Simulation summary

V_La (q = 0) (12-fold site) in Ag2La2Sn3 (P21/m) (28-atom supercell, referenced to the pure elements) was studied in HSE06 (remark: doubtful: it includes the strain energy of another functional's geometry), where its formation energy equals 3.70 eV.